Computed values

[PBEsol] CuAgBi2O4 (C2/m): transverse speed of sound in a polycrystal = 1.566 km/s, elastic Debye temperature = 203.6 K
[PET-MAD-S 1.6 (machine-learned potential)] Zn3Al3Sb2AsSe3 (Cm): transverse speed of sound in a polycrystal = 2.556 km/s, elastic Debye temperature = 289.1 K
[EAM (force field)] Co4CuAgAl4 (Pm) (remark: doubtful: it relaxed to a cell whose proportions differ from the given one's by over 8%): transverse speed of sound in a polycrystal = 2.610 km/s, elastic Debye temperature = 361.8 K
[PBEsol] VPtGa (P-62m): transverse speed of sound in a polycrystal = 2.360 km/s, elastic Debye temperature = 326.4 K
[PBEsol] Cs2SrSn2SeS3 (Cm): transverse speed of sound in a polycrystal = 1.404 km/s, elastic Debye temperature = 148.0 K
[PET-OMAD-S (machine-learned potential)] InGaTe5 (I-4): transverse speed of sound in a polycrystal = 1.715 km/s, elastic Debye temperature = 178.2 K
[PET-OMat-S (machine-learned potential)] Ru4Ni2Al5Ga (I4/mmm): transverse speed of sound in a polycrystal = 3.513 km/s, elastic Debye temperature = 493.3 K
[PBEsol] Sc2InAlN4 (Cmmm): transverse speed of sound in a polycrystal = 5.121 km/s, elastic Debye temperature = 762.6 K
[PBEsol] Na2LaBiS4 (P2/m): transverse speed of sound in a polycrystal = 2.348 km/s, elastic Debye temperature = 268.7 K
[PBEsol] BeMg3Te4 (Cm): transverse speed of sound in a polycrystal = 1.921 km/s, elastic Debye temperature = 206.1 K
[PET-OMat-S (machine-learned potential)] CdHg3Te2Se2 (C2): transverse speed of sound in a polycrystal = 1.418 km/s, elastic Debye temperature = 146.7 K
[PBEsol] Nb3Mn2Fe (P4/mmm): transverse speed of sound in a polycrystal = 3.013 km/s, elastic Debye temperature = 419.6 K